Simulation summary

orthorhombic B7N3P3As in Imm2, under uniaxial strain of +0.8% in the [001] direction
functional: BEEF-vdW
calculated band gap: 0.54 eV

tetragonal FeNi9Zn2 in P4/mmm, (001) plane strained biaxially by -1%
functional: r²SCAN
calculated band gap: 0.00 eV

scheelite SrWO4 in I41/a
functional: GW (G0W0 from HSE06)
calculated band gap: 7.12 eV

monoclinic C7H6N2 in P21, at p = 2 GPa
functional: sX-LDA
calculated band gap: 3.75 eV

trigonal TaSn3S8 in P-3m1, (0001) plane strained biaxially by -1.5%
functional: HSE06+D3(BJ)
calculated band gap: 0.00 eV

2H-SiC, starting from the wurtzite structure
functional: RS-DDH
calculated band gap: 3.30 eV
experimental value: band gap = 3.2 eV (2H)

Ba2LaAcO4Br2 in Amm2, on the lattice of Ba2LaAcO4I2
functional: B3LYP
calculated band gap: 4.64 eV

rhombohedral ordered CoGa0.75Al0.25 in R-3m, at p = 1.5 GPa
functional: HSEsol
calculated band gap: 0.00 eV